LAK on r2SCAN geometries gives a Zn atom (with a share of the trapped electrons; neighbours O at 1.98, 2.03 and 2.03 Å; nearest metal Zn at 2.52 Å; 1.76 Å from the defect) at an O vacancy (charge 0; the missing O was bonded to 4 Zn; nearest metals Zn at 1.5 Å, Zn at 1.8 Å, Zn at 1.9 Å, Zn at 3.2 Å and Zn at 3.3 Å) in non-crystalline In–Ga–Zn oxide with [In]:[Ga]:[Zn] = 1:1:4 (remark: such values missed their lab check; a learned potential made the glass) a ⁶⁷Zn NMR quadrupolar coupling parameter C_Q of 12.7 MHz and a quadrupolar asymmetry of 0.53.
DFT-r2SCAN predicts that a Zn atom (bonded to 4 O; 3.38 Å from the defect) at interstitial H (charge -1; as a hydroxyl; nearest metals Zn at 2.4 Å, Ga at 2.5 Å, Zn at 3.0 Å, In at 3.2 Å and Ga at 3.3 Å) in amorphous In-Ga-Zn oxide (In:Ga:Zn = 4:2:3) (remark: such values missed their lab check; a learned potential made the glass; it may ionize in a larger cell; metals trap two of the electrons, and in HSE06 such forms are almost never as stable as charge +1; includes a lasting rearrangement of the glass) has a ⁶⁷Zn NMR quadrupolar coupling parameter C_Q of 15.4 MHz and a quadrupolar asymmetry of 0.20.
HSE06 on r2SCAN geometries gives a Zn atom (bonded to 2 O and 1 H; to 4 O without the defect; 1.48 Å from the defect) at an O vacancy holding one H (charge -1; as H on metal; the missing O was bonded to 1 In and 3 Zn; nearest metals Zn at 1.5 Å, Zn at 1.8 Å, In at 2.0 Å, Zn at 2.5 Å and Zn at 3.1 Å) in amorphous In-Zn mixed oxide with a molar In-to-Zn ratio of 1:3 (remark: such values missed their lab check; a learned potential made the glass; it may ionize in a larger cell; metals trap two of the electrons, and in HSE06 such forms are almost never as stable as charge +1) a ⁶⁷Zn NMR quadrupolar coupling parameter C_Q of 12.5 MHz.
DFT-r2SCAN gives a Zn atom (bonded to 4 O; 3.80 Å from the defect) at interstitial H (charge -1; as a hydroxyl; nearest metals Ga at 2.4 Å, Zn at 2.5 Å, In at 3.1 Å, Ga at 3.4 Å and Zn at 3.7 Å) in non-crystalline In–Ga–Zn oxide with [In]:[Ga]:[Zn] = 1:3:2 (remark: such values missed their lab check; a learned potential made the glass; it may ionize in a larger cell; metals trap two of the electrons, and in HSE06 such forms are almost never as stable as charge +1) a ⁶⁷Zn NMR quadrupolar coupling parameter C_Q of -27.1 MHz and a quadrupolar asymmetry of 0.63.
LAK on r2SCAN geometries gives a Zn atom (bonded to 5 O at 2.01 to 2.18 Å) in non-crystalline In–Ga–Zn oxide with [In]:[Ga]:[Zn] = 1:1:2 (defect-free, melt-quenched sample 6) (remark: such values missed their lab check; a learned potential made the glass) a ⁶⁷Zn NMR quadrupolar coupling parameter C_Q of -10.0 MHz.
DFT-r2SCAN predicts that a Zn atom (bonded to 4 O at 1.88 to 2.07 Å) in amorphous Ga-Zn mixed oxide with a molar Ga-to-Zn ratio of 2:1 (defect-free, melt-quenched sample 1) (remark: such values missed their lab check; a learned potential made the glass) has a ⁶⁷Zn NMR quadrupolar coupling parameter C_Q of -28.4 MHz and a quadrupolar asymmetry of 0.78.
DFT-r2SCAN gives a Zn atom (with a share of the trapped electrons; neighbours O at 1.90 and 1.94 Å; nearest metal Ga at 2.57 Å; 1.44 Å from the defect) at an O vacancy (charge 0; the missing O was bonded to 1 In, 1 Ga and 1 Zn; nearest metals Zn at 1.4 Å, Ga at 1.7 Å, In at 1.9 Å, Zn at 2.8 Å and Zn at 3.4 Å) in InGaZnO4 in a low-density amorphous state at 5.53 g/cm³ (remark: such values missed their lab check; a learned potential made the glass) a ⁶⁷Zn NMR quadrupolar coupling parameter C_Q of 45.9 MHz and a quadrupolar asymmetry of 0.14.
DFT-r2SCAN predicts that a Zn atom (bonded to 4 O; 1.61 Å from the defect) at an O vacancy (charge +2; the missing O was bonded to 2 Ga and 2 Zn; nearest metals Zn at 1.6 Å, Zn at 2.1 Å, Ga at 2.4 Å, Ga at 2.9 Å and Zn at 3.1 Å) in amorphous Ga-Zn oxide (Ga:Zn = 1:2) (remark: such values missed their lab check; a learned potential made the glass; includes a lasting rearrangement of the glass) has a ⁶⁷Zn NMR quadrupolar coupling parameter C_Q of -14.4 MHz and a quadrupolar asymmetry of 0.75.
r2SCAN with semicore states gives a Zn atom (bonded to 4 O at 1.98 to 1.99 Å) in amorphous In-Ga-Zn oxide (In:Ga:Zn = 2:3:1) (defect-free, quenched sample 2) (remark: such values missed their lab check; a learned potential made the glass) a ⁶⁷Zn NMR quadrupolar coupling parameter C_Q of 3.5 MHz.
DFT-r2SCAN predicts that a Zn atom (bonded to 4 O; 3.25 Å from the defect) at an O vacancy holding one H (charge -1; as H on metal; the missing O was bonded to 2 In, 1 Ga and 1 Zn; nearest metals Ga at 1.9 Å, Zn at 1.9 Å, In at 2.1 Å, In at 2.3 Å and In at 3.7 Å) in amorphous In-Ga-Zn oxide (In:Ga:Zn = 3:1:2) (remark: such values missed their lab check; a learned potential made the glass; metals trap two of the electrons, and in HSE06 such forms are almost never as stable as charge +1) has a ⁶⁷Zn NMR quadrupolar coupling parameter C_Q of -20.1 MHz and a quadrupolar asymmetry of 0.85.
LAK on r2SCAN geometries predicts that a Zn atom (bonded to 4 O; 3.83 Å from the defect) at an O vacancy (charge +2; the missing O was bonded to 2 In and 2 Zn; nearest metals Zn at 2.3 Å, In at 2.6 Å, Zn at 2.8 Å, In at 2.8 Å and Ga at 3.1 Å) in non-crystalline In–Ga–Zn oxide with [In]:[Ga]:[Zn] = 5:1:3 (remark: such values missed their lab check; a learned potential made the glass; includes a lasting rearrangement of the glass) has a ⁶⁷Zn NMR quadrupolar coupling parameter C_Q of -29.9 MHz.
HSE06 on r2SCAN geometries predicts that a Zn atom (bonded to 5 O at 1.97 to 2.22 Å) in non-crystalline In–Ga–Zn oxide with [In]:[Ga]:[Zn] = 2:1:2 (defect-free, melt-quenched sample 3) (remark: such values missed their lab check; a learned potential made the glass; the sign means little, as η is near 1) has a ⁶⁷Zn NMR quadrupolar coupling parameter C_Q of -20.8 MHz.